Calculated properties

Within DFT (r2SCAN), a configurationally random alloy of Tb0.267Mg0.733S in Fm-3m is found to have a mixing energy of 91.5 meV/atom, an interaction parameter of 0.936 eV per shared site, a density of 4.07 g/cm³ and a volume above Vegard's law of 1.6 %.
a BaPb3-type YAl3(01-12) slab (outermost layer Al, subsurface Y) was studied in DFT (r2SCAN), where its work function equals 3.85 eV.